{"compound": "unsupported (112) nanosheet comprising 4 cationic layers of t-ZrO2 (P42/nmc)", "system": "clean slab, indexed to a 3.6 × 3.6 × 5.2 Å bulk cell", "method": "HSE06 on r²SCAN+rVV10 geometries", "remark": "not checked against measurements", "parent-crystal ΔE vs. bulk monoclinic (P21/c) [meV per cation]": 95.3}
{"compound": "unsupported (111) nanosheet comprising 2 cationic layers of orthorhombic Pca21-Hf0.5Zr0.5O2", "system": "clean slab, c as the polar axis, Hf layers alternating with Zr layers", "method": "r²SCAN on r²SCAN+rVV10 geometries", "remark": "not checked against measurements", "parent-crystal ΔE vs. bulk monoclinic (P21/c) [meV per cation]": 54.6, "E_vac(P+ face) − E_vac(P− face) [eV]": -0.76}